Within PBEsol, Zn3S2Se [P3m1] (remark: without LO-TO splitting) is found to have a top zone-centre optical mode of 332 cm^-1.

1T-NbSe₂ was studied in PBE+D3(BJ) (remark: without LO-TO splitting), where its top zone-centre optical mode equals 310 cm^-1.

Within PBEsol, ZnPbS₂ [P4̄m2] (remark: without LO-TO splitting) is found to have a top zone-centre optical mode of 282 cm^-1.

Within r²SCAN, B2 YRh [Pm-3m] (remark: without LO-TO splitting) is found to have a top zone-centre optical mode of 147 cm^-1.